{"compound": "baddeleyite (zirconium(IV) oxide)", "system": "Rh(Zr), charge -2, spin 1/2, about C1 symmetry, nucleus: O with 2 Zr at 1.98 to 2.00 Å and 1 Rh at 2.19 Å, 2.19 Å from the atom with the most spin", "method": "r²SCAN on HSE06 geometries", "remark": "this charge is never the stable one", "oxygen-17 quadrupole coupling constant (QCC) [MHz]": -1.62, "local spin population from Voronoi analysis [electrons]": 0.090}
{"compound": "amorphous Ga-Zn oxide (Ga:Zn = 1:5)", "system": "O atom (bonded to 4 Zn; 2.72 Å from the defect) at interstitial H (charge -1; as H on metal; nearest metals Zn at 1.6 Å, Zn at 1.6 Å, Zn at 2.8 Å, Zn at 2.9 Å and Zn at 3.2 Å)", "method": "HSE06 on r²SCAN geometries", "remark": "such values missed their lab check; a learned potential made the glass; usually not the lowest form at this charge; includes a lasting rearrangement of the glass", "C_Q(¹⁷O) [MHz]": -1.26}
{"compound": "Mo(110) slab with a p(2×1) array of O adatoms in threefold-coordinated hollows (½ monolayer)", "system": "F atom (bonded to 2 Mo of the surface) of reacted ClF3 (split into Cl (on Mo) and 3 × F (on Mo)), adsorbed at a surface density of 0.89 × 10¹⁴ per cm²", "method": "r²SCAN on r²SCAN+rVV10 geometries", "remark": "other products may be lower", "atoms-in-molecules (AIM) charge on F in the ground state [e]": -0.69, "Bader charge on F in the core-hole state, including the charge of the hole [e]": -0.04, "adsorbate Bader electron gain in the core-hole state (overstates charge transfer)": 0.41}
{"compound": "a layer of atomic N on the Cu(111) surface", "system": "5.9 N atoms/nm²", "method": "RPBE on rescaled rev-vdW-DF2 geometries", "remark": "the same calculation in rev-vdW-DF2 missed its lab check on pure metals; metastable, as a structure with two adatoms bonded lies lower", "E_ads per N atom vs. gas-phase NH3 − (3/2) H2, negative when exothermic [eV]": 2.42}
{"compound": "bare GaP(110)", "system": "etch step *PH + HBr(g) → Br (on 1 Ga) + *PH-H (HBr splitting its H-Br bond; once the site has reacted with 1 HBr), 1.25 nm² cell", "method": "r²SCAN+rVV10", "difference in zero-point vibrational energy between the product and the separated reactants [eV]": 0.08}
{"compound": "diamond cubic elemental silicon", "space_group": "Fd-3m", "system": "Pt(Si)–S(Si) pair, charge 0, spin 1, about C3v symmetry, nucleus: Si with 4 Si at 2.36 Å, 5.94 Å from the atom with the most spin, mean of 6 alike", "method": "DD-PBE0 on HSE06 geometries", "remark": "the ground state is unsure; sensitive to the k-mesh", "local spin population from Voronoi analysis [electrons]": 0.036}
{"compound": "bare β-Ga2O3(010)", "system": "ordered monolayer of the phosphonic acid C18H39O3P (R-PO(OH)2 → RPO3H* + H*, R = octadecyl, H* on a surface anion)", "method": "r²SCAN+rVV10 on rev-vdW-DF2 geometries", "remark": "not checked against measurements; the uncoated surface has a lower, rebuilt form; a small difference, which magnifies errors; at one density or more, protons moved, so the layer isn't quite the equation's product; at one density or more, includes a rearrangement of the surface", "ΔE per added molecule (1.46 → 2.91 molecules/nm², ΔE < 0 favorable) [eV]": -5.3, "ΔE per added molecule (2.91 → 4.37 molecules/nm², ΔE < 0 favorable) [eV]": -3.8}
{"compound": "the gas-phase ligand exchange SiH2Cl2 + Si(CH3)3(N(CH3)2) → SiHCl2N(CH3)2 + SiH(CH3)3", "method": "ωB97X-D3(BJ)", "activation entropy ΔS‡ at 298 K and 1 bar for the singlet pathway from isolated reactants [J/(mol K)]": -208.7, "ΔE_ZPE (singlet TS minus separated reactants) [kJ/mol]": 10.8}
{"compound": "bare (0001) surface of α-Al2O3", "system": "surface O atom (bonded to Al, and to W of the adsorbate; 1.4 Å above the adsorbate-free surface's top heavy atom) beside reacted WOCl4 (split into Cl2OW (on Al and O) and 2 × Cl (on Al)), adsorbed at a surface density of 0.73 × 10¹⁴ per cm²", "method": "r²SCAN ΔSCF on r²SCAN+rVV10 geometries", "remark": "its lab check passed, but had no case like this; other products may be lower", "initial-state O 1s chemical shift referenced to the substrate signal [eV]": 1.91}
{"compound": "h-boron nitride", "space_group": "P63/mmc", "system": "O(N)–Si(B) pair, at the measured lattice, charge -1, spin 1/2, about C1 symmetry, nucleus: B with 3 N at 1.42 to 1.46 Å, 2.58 Å from the atom with the most spin", "method": "DD-PBE0 on HSE06 geometries", "remark": "this charge is never the stable one", "isotropic component of the boron-11 hyperfine interaction [MHz]": 7.19, "¹¹B anisotropic hyperfine constant b (A∥ = a + 2b) [MHz]": 0.71, "¹¹B nuclear quadrupole coupling eQV_zz/h [MHz]": 3.73, "local spin population from Voronoi analysis [electrons]": 0.008}
{"compound": "clean AlAs(110)", "system": "neutral Bi atom on As's site, 1.36 nm² cell", "method": "r²SCAN+rVV10", "remark": "this method missed its lab check", "ΔE_seg from layer 6 to the surface layer, negative when the atom prefers the surface layer [eV]": -0.87, "E(layer 2) − E(layer 6) [eV]": -0.13, "E_seg(6→3), negative = favourable [eV]": -0.14, "segregation energy from the sixth to the fourth atomic layer, negative if favourable [eV]": -0.03}
{"compound": "baddeleyite-type hafnium(IV) oxide", "system": "La(Hf)–Cu(i) pair, q = -1, S = 1/2, approximately C1 symmetry", "method": "r²SCAN on HSE06 geometries", "remark": "this charge is never the stable one", "net unpaired spin on all copper atoms combined [electrons]": 0.27, "net unpaired spin on all hafnium atoms combined [electrons]": 0.35, "net unpaired spin on all lanthanum atoms combined [electrons]": 0.00, "net unpaired spin on all oxygen atoms combined [electrons]": 0.37}